Simulation summary

Formula, Space group, System, Method, Result
CoAl₃, P4₂/mnm, -, r2SCAN, lattice constant a 6.216 Å; lattice constant c 6.192 Å
Ti₈CN₄, R3̄m, -, PBEsol, lattice constant a 5.946 Å; lattice constant c 14.55 Å
SrSi₂, R3̄m, -, PBEsol, lattice constant a 3.932 Å; lattice constant c 31.55 Å
Sc₂Fe₃Si, P6₃/mmc, "Ge_Si, sublattice concentration 1/6", r2SCAN, lattice constant a 5.008 Å; lattice constant c 8.091 Å; mean distance from the doped site to its 6 nearest neighbours 2.539 Å; change in volume per atom 0.636 %